Calculated properties

Q: What does SevenNet-l3i5 (machine-learned potential) give for Hf4S7O (space group P1)?
A: The heat of formation is -1.68 eV/atom.

Task: estimate the PBE result for a thin (11-20)-oriented layer of CsMgCl$_{3}$ (about 7 Å thick (on the ordered crystal's own axes), with H for the outermost Cl).
Answer: thickness between the outermost atoms 5.361 Å and distance from a substituted site to the nearest host atom in the film 1.960 Å

Q: What does PBEsol give for a (111) slab of AuCu3-type ScIn$_{3}$ (10.3 Å film)?
A: The surface energy is 0.73 J m-2.

Q: What does r2SCAN give for a 2D form of BiGeSbTe₄ (space group R3m, no. 160) (1 layer) (remark: doubtful)?
A: The valence band maximum below the vacuum level is 5.33 eV.

Q: What does TPSS give for a (10-10) slab of 2H-InAs (15.1 Å film)?
A: The electron affinity is 4.43 eV.
Experiment gives InAs (zincblende, F-43m) an electron affinity of 4.9 eV (298 K).

Task: estimate the BLYP result for Ba$_{2}$FeNbO$_{6}$ (space group P4/mmm, No. 123).
Answer: electronic density of states near the Fermi level (within about 0.4 eV) 0.217 states/eV per atom, spin polarization near E$_{F}$ -38.61 % and largest atomic spin magnetic moment 3.216 Bohr magnetons

Q: What does r2SCAN+D3(BJ) give for a 2D sheet of Bi$_{2}$Te$_{2}$Se (space group R-3m, No. 166) (3 layers)?
A: The valence band maximum below the vacuum level is 5.11 eV.

Q: What does TPSS give for W substituting for Zr in A15 Zr3Sn (space group Pm-3n) (1 in 24)?
A: The electronic density of states near the Fermi level (within about 0.4 eV) is 1.244 states/eV per atom.

Q: What does PBEsol give for InGaSc$_{2}$Al$_{2}$N$_{6}$ (space group Cm, No. 8)?
A: The average nearest-neighbor distance around Al (CN = 4) is 1.934 Å and the average nearest-neighbor distance around Sc (CN = 4) is 2.082 Å.

Task: estimate the LDA result for a (100) slab of BSbO$_{4}$ (space group I-4, No. 82) (12.0 Å film).
Answer: electron affinity 4.39 eV

Task: estimate the PBE+D3(BJ) result for I substituting for Se (next to 3 Nb) in ScNbS2Se2 (space group P3m1) (1 in 8).
Answer: electronic density of states near the Fermi level (within about 0.4 eV) 0.557 states/eV per atom

Task: estimate the PBEsol result for a neutral C vacancy in Al2CS (space group R-3m) (28-atom cell, from the pure elements).
Answer: E$_{f}$ 1.93 eV

Q: What does rigid-ion Morse (force field) give for Ti$_{2}$GeO$_{6}$ (space group C2, No. 5) (remark: doubtful)?
A: The incompressibility is 89 GPa.

Task: estimate the RPBE result for a thin (10-10)-oriented layer of SnCu (about 7 Å thick, with Au for the outermost Sn).
Answer: work function 4.59 eV

Task: estimate the HSE06@PBE result for Cs₂I₆Pd(100) (space group I4/mmm, no. 139) (13.8 Å film).
Answer: calculated bandgap energy 1.47 eV

Task: estimate the SevenNet-l3i5 (machine-learned potential) result for BaSrTiSnO$_{6}$ (space group F-43m, No. 216) (remark: doubtful: the cell and its end members may not have kept one structure).
Answer: energy of mixing ΔE$_{mix}$ (reference states: Ba$_{2}$TiSnO$_{6}$ and Sr$_{2}$TiSnO$_{6}$, both in space group Fm-3m) 5.082 meV/atom